Computed values

compound & space group & method & calculated least direct gap [eV] \\
\hline
ZnBeO2 & Pna21 & r²SCAN+rVV10 & 3.52 \\
Co$_{2}$Te$_{3}$O$_{8}$ & C2/c, No. 15 & HSE06 & 3.91 \\
CsKGeS$_{2}$ & P$\bar{1}$, No. 2 & r²SCAN+rVV10 & 2.23 \\
MgIn2Te4 & R-3m & r²SCAN+rVV10 & 0.63 \\